At the PBE+D3(BJ) level, an atomically thin sheet of Sb2Te3 (R-3m, #166) (3 layers) shows an electron affinity of 4.30 eV.